DFT results

Calculations on SrRh2O4 (I41) with DFT (r2SCAN) yield a magnetic moment per atom of 0.3 μB per atom.

Calculations on NpNaS2 (R-3m, #166) with DFT (r2SCAN) yield a magnetic moment per atom of 1.0 μB per atom.

Calculations on Sr3GaSb (C2/m) with r2SCAN+rVV10 yield a magnetic moment per atom of 0.0 μB per atom.

Calculations on OsFe2Cl8 (P-1, #2) with r2SCAN+U+rVV10 yield a magnetic moment per atom of 0.0 μB per atom.

With r2SCAN+U, we obtain for MnOF2 (P2_1/c, #14) a magnetic moment per atom of 0.0 μB per atom.

Calculations on Y3GeN (Cmcm) with DFT (r2SCAN) yield a magnetic moment per atom of 0.0 μB per atom.

With DFT (r2SCAN), we obtain for PbAg2LiF8 (P1, #1) a magnetic moment per atom of 0.1 μB per atom.

Calculations on PuNCl (R-3m, #166) with r2SCAN+rVV10 yield a magnetic moment per atom of 1.3 μB per atom.